First-principles data

BaAuGa in P213, (001) surface, 13.8 Å film
functional: DFT (PBEsol)
surface energy: 0.8 J/m2

(10-10)-oriented Al3Ir2PdZr3 surface in P-62m, film thickness 18.5 Å
functional: HISS
remark: doubtful: it includes the strain energy of another functional's geometry
surface energy: 2.4 J/m2

(11-20)-oriented B2Ga3P3Sb2 surface in R3m, film thickness 3.8 Å
functional: vdW-DF2
remark: doubtful: it includes the strain energy of another functional's geometry
surface energy: 0.2 J/m2

(100)-oriented Cu3Ir surface in P4/nmm, film thickness 4.0 Å
functional: SG4
remark: doubtful: it includes the strain energy of another functional's geometry
surface energy: 2.4 J/m2